{"compound": "Sc3RhAu2 intermetallic", "space_group": "P4/mmm, tetragonal", "system": "neutral Au-on-Rh antisite defect, 24-atom cell", "method": "WC", "DOS within ~0.4 eV of E_F [states/eV per atom]": 0.753}